Calculated properties

At the HSE06 hybrid DFT level, Fe_Ga-V_Ga in wurtzite GaN (charge -3, spin 5/2, about C1 symmetry, nucleus: Fe with 4 N at 1.83 to 2.03 Å, part of the defect and with the most spin) (remark: transition-metal guests' couplings missed their lab check; the orbital term is left out, and may be large) shows an A_iso(⁵⁷Fe) of -12.7 MHz and an anisotropic ⁵⁷Fe hyperfine coupling constant b (A∥ = a + 2b) of 0.55 MHz. According to r2SCAN on HSE06 geometries, interstitial Fe in alpha-quartz SiO2 (space group P3221) (charge +2, spin 2, about C1 symmetry, nucleus: Fe with 5 O at 2.00 to 2.31 Å, part of the defect and with the most spin) (remark: transition-metal guests' couplings missed their lab check; the orbital term is left out, and may be large) has an A_iso(⁵⁷Fe) of -13.0 MHz and an anisotropic ⁵⁷Fe hyperfine coupling constant b (A∥ = a + 2b) of 5.31 MHz. According to DD-PBE0 on HSE06 geometries, Fe_i in α-Al2O3 (space group #167) (charge +1, spin 3/2, about Ci symmetry, nucleus: Fe with 6 O at 2.06 to 2.08 Å and 2 Al at 2.19 Å, part of the defect and with the most spin) (remark: transition-metal guests' couplings missed their lab check; the orbital term is left out, and may be large) has an A_iso(⁵⁷Fe) of -23.4 MHz and an anisotropic ⁵⁷Fe hyperfine coupling constant b (A∥ = a + 2b) of -5.44 MHz. According to DD-PBE0 on HSE06 geometries, Fe_Si in Si2N2O (space group #36) (charge -1, spin 5/2, about C1 symmetry, nucleus: Fe with 1 O at 1.82 Å and 3 N at 1.89 to 1.91 Å, part of the defect and with the most spin) (remark: transition-metal guests' couplings missed their lab check; the orbital term is left out, and may be large) has an A_iso(⁵⁷Fe) of -17.5 MHz and an anisotropic ⁵⁷Fe hyperfine coupling constant b (A∥ = a + 2b) of -0.14 MHz. At the DD-PBE0 on HSE06 geometries level, Fe_Si in diamond cubic Si (space group #227) (charge -1, spin 5/2, about Td symmetry, nucleus: Fe with 4 Si at 2.39 Å, part of the defect and with the most spin) (remark: transition-metal guests' couplings missed their lab check; the orbital term is left out, and may be large) shows an A_iso(⁵⁷Fe) of -4.69 MHz and an anisotropic ⁵⁷Fe hyperfine coupling constant b (A∥ = a + 2b) of 0.00 MHz. At the r2SCAN on HSE06 geometries level, Fe_Si in 4H-SiC (4H polytype, charge -2, spin 2, on the hexagonal site of Si, about Cs symmetry, nucleus: Fe with 4 C at 2.04 to 2.05 Å, part of the defect and with the most spin) (remark: transition-metal guests' couplings missed their lab check; sensitive to the k-mesh; the orbital term is left out, and may be large) shows an A_iso(⁵⁷Fe) of -5.92 MHz and an anisotropic ⁵⁷Fe hyperfine coupling constant b (A∥ = a + 2b) of 4.54 MHz.